DFT results

amorphous InGaZnO4 of low density (4.75 g/cm³), Ga atom (bonded to 4 O; 2.41 Å from the defect) at interstitial H (charge -1; as a hydroxyl; nearest metals Ga at 2.4 Å, Zn at 2.5 Å, In at 2.5 Å, Zn at 3.0 Å and In at 3.0 Å) by DFT-r2SCAN (remark: not checked against measurements; a learned potential made the glass; it may ionize in a larger cell; metals trap two of the electrons, and in HSE06 such forms are almost never as stable as charge +1; without the cell's charged background, about 0.2 eV higher per unit of positive charge; with the core hole its sign may differ) -> initial-state Ga 1s binding-energy shift (relative to its element's mean in the defect-free film) 0.32 eV, initial-state Ga 1s binding-energy shift (relative to the same atom without the defect) 0.04 eV
amorphous indium-gallium oxide (1:1 In:Ga), Ga atom (bonded to 4 O; 2.70 Å from the defect) at an O vacancy (charge +2; the missing O was bonded to 1 In and 2 Ga; nearest metals In at 2.1 Å, Ga at 2.2 Å, Ga at 2.3 Å, Ga at 2.7 Å and Ga at 3.2 Å) by DFT-r2SCAN (remark: not checked against measurements; a learned potential made the glass; includes a lasting rearrangement of the glass; without the cell's charged background, about 0.2 eV higher per unit of positive charge; with the core hole its sign may differ) -> initial-state Ga 1s binding-energy shift (relative to its element's mean in the defect-free film) -0.08 eV, initial-state Ga 1s binding-energy shift (relative to the same atom without the defect) -0.10 eV
am-Ga₂O₃, Ga atom (bonded to 4 O; 3.24 Å from the defect) at interstitial H (charge -1; as H on metal; nearest metals Ga at 1.5 Å, Ga at 2.9 Å, Ga at 2.9 Å, Ga at 3.0 Å and Ga at 3.0 Å) by DFT-r2SCAN (remark: not checked against measurements; a learned potential made the glass; usually not the lowest form at this charge; includes a lasting rearrangement of the glass; without the cell's charged background, about 0.2 eV higher per unit of positive charge; with the core hole its sign may differ) -> initial-state Ga 1s binding-energy shift (relative to its element's mean in the defect-free film) 0.20 eV, initial-state Ga 1s binding-energy shift (relative to the same atom without the defect) 0.18 eV
amorphous gallium-zinc oxide (5:1 Ga:Zn), Ga atom (bonded to 6 O; to 4 O without the defect; 2.39 Å from the defect) at interstitial H (charge +1; as a hydroxyl; nearest metals Ga at 2.3 Å, Ga at 2.4 Å, Ga at 2.5 Å, Ga at 2.5 Å and Ga at 3.1 Å) by DFT-r2SCAN (remark: not checked against measurements; a learned potential made the glass; without the cell's charged background, about 0.2 eV higher per unit of positive charge; with the core hole its sign may differ) -> initial-state Ga 1s binding-energy shift (relative to its element's mean in the defect-free film) -0.40 eV, initial-state Ga 1s binding-energy shift (relative to the same atom without the defect) -0.53 eV
amorphous In-Ga-Zn oxide (In:Ga:Zn = 4:1:1), Ga atom (bonded to 4 O; to 5 O without the defect; 2.37 Å from the defect) at an O vacancy holding two H (charge +2; as one H on metal and a hydroxyl; the missing O was bonded to 2 In, 1 Ga and 1 Zn; nearest metals In at 1.6 Å, Ga at 2.4 Å, In at 2.5 Å, Zn at 2.8 Å and In at 3.7 Å) by DFT-r2SCAN (remark: not checked against measurements; a learned potential made the glass; without the cell's charged background, about 0.2 eV higher per unit of positive charge; with the core hole its sign may differ) -> initial-state Ga 1s binding-energy shift (relative to its element's mean in the defect-free film) 0.01 eV, initial-state Ga 1s binding-energy shift (relative to the same atom without the defect) 0.13 eV
amorphous gallium-zinc oxide (1:1 Ga:Zn), Ga atom (bonded to 4 O; 3.80 Å from the defect) at an O vacancy (charge 0; the missing O was bonded to 1 Ga and 3 Zn; nearest metals Ga at 1.6 Å, Zn at 1.8 Å, Zn at 2.5 Å, Zn at 2.7 Å and Ga at 3.6 Å) by DFT-r2SCAN (remark: not checked against measurements; a learned potential made the glass; with the core hole its sign may differ) -> initial-state Ga 1s binding-energy shift (relative to its element's mean in the defect-free film) -0.15 eV, initial-state Ga 1s binding-energy shift (relative to the same atom without the defect) -0.01 eV
amorphous In-Ga-Zn-O (In:Ga:Zn = 1:1:4), Ga atom (bonded to 5 O; to 4 O without the defect; 2.97 Å from the defect) at an O vacancy holding two H (charge 0; as two H on metals; the missing O was bonded to 2 Ga and 1 Zn; nearest metals Zn at 1.9 Å, Ga at 1.9 Å, Ga at 2.1 Å, Ga at 3.0 Å and Ga at 3.1 Å) by DFT-r2SCAN (remark: not checked against measurements; a learned potential made the glass; includes a lasting rearrangement of the glass; with the core hole its sign may differ) -> initial-state Ga 1s binding-energy shift (relative to its element's mean in the defect-free film) 0.09 eV, initial-state Ga 1s binding-energy shift (relative to the same atom without the defect) -0.24 eV
amorphous In-Ga-Zn-O (In:Ga:Zn = 1:2:1), Ga atom (neighbours O at 1.81, 1.84 and 1.85 Å; H at 1.74 Å; nearest metal In at 3.04 Å; 1.74 Å from the defect) at an O vacancy holding one H (charge +1; as H on metal; the missing O was bonded to 1 In and 2 Ga; nearest metals Ga at 1.9 Å, In at 2.0 Å, Ga at 2.9 Å, In at 3.1 Å and Zn at 3.3 Å) by DFT-r2SCAN (remark: not checked against measurements; a learned potential made the glass; includes a lasting rearrangement of the glass; without the cell's charged background, about 0.2 eV higher per unit of positive charge; with the core hole its sign may differ) -> initial-state Ga 1s binding-energy shift (relative to its element's mean in the defect-free film) 0.39 eV, initial-state Ga 1s binding-energy shift (relative to the same atom without the defect) 0.39 eV